compound, space group, theory, result
ordered GeSe₁.₅S₀.₅, Cm, r²SCAN+rVV10 shifted to the HSE06 gap, RI at 589 nm (48° from the c axis) 2.37; index of refraction at 589 nm along a principal axis tilted 13° from a 2.49; n_b(589 nm) 2.76
Zr8Bi2S, C2/m, r2SCAN, magnitude of e²qQ/h at the S site 3.12 MHz; highest-frequency S NQR line 1.56 MHz